Simulation summary

Formula & Case & Theory & Remark & Result \\
\hline
Si(100)-(2×1):H with one H per dimer atom & etch step (*Si)2(*SiH)SiBr + H2O(g) → (*Si)2SiBr(OH) + *SiH2 (H2O breaking the Si-Si dimer bond), 1.18 nm² surface cell & HSE06-D3(BJ)//r2SCAN+rVV10 & not checked against measurements & adsorption energy of the pre-reaction complex (negative if exothermic) -0.26 eV; ΔE (separated reactants → product) -0.68 eV \\
a-SiO$_2$ with 4.1 OH/nm² & reaction O-H* + SiMe3Cl → O-SiMe2Cl* + CH4 (first ligand exchange), 1.45 nm² surface cell & rev-vdW-DF2//r2SCAN+rVV10 & not checked against measurements; one patch of a glass that a learned potential made & precursor-state adsorption energy before reaction (negative = bound) -0.82 eV; E$_{rxn}$ (separated products vs. separated reactants) -1.64 eV; reaction energy to the adsorbed product state, referenced to the separated reactants, before desorption -1.81 eV; ΔE$_{des}$ of the gaseous product 0.17 eV \\